Simulation summary

low quartz (silicon dioxide), silicon–oxygen divacancy, total magnetic moment 0 μB for q = 0 and 1 μB for q = -1, metastable configuration at q = -1 / HSE06 + one-dimensional multiphonon theory (remark: a lower electronic state was found; the carrier changes its orbital on the way; one vibration describes it poorly; from an extrapolated curve; other routes probably dominate; such values missed their lab check badly, and real capture can be far faster) / direct multiphonon electron capture cross-section at room temperature, charge state 0 6.4e-18 cm² / direct multiphonon electron capture cross-section at 150 K, charge state 0 9.5e-18 cm² / direct multiphonon electron capture cross-section at 450 K, charge state 0 4.8e-18 cm² / electron capture coefficient C_n at room temperature by direct multiphonon capture, initial charge state 0 1.1e-10 cm³/s / local Arrhenius activation energy of the electron-capture cross-section σ_n at about 300 K, trap charge 0 before capture -0.02 eV